Computed values

compound; system; theory; remark; relative energy of the initial state (zero: separated neutral site and H2 gas molecule) [eV]; energy at the top of the minimum-energy path relative to the unreacted neutral site and isolated H2 [eV]; final-state energy, EFS, with the bare neutral site and H2 in the gas phase as the energy zero [eV]
near-interfacial V_O in an amorphous HfO2/SiO2 bilayer, both layers amorphous; 1.3 Å into the amorphous HfO2 from interface 2, total charge 0, reaction: the O vacancy + H2 → 2 H on its cations; r2SCAN+rVV10; "one path at one site in one model; not checked against measurements"; 1.26; 1.35; -0.93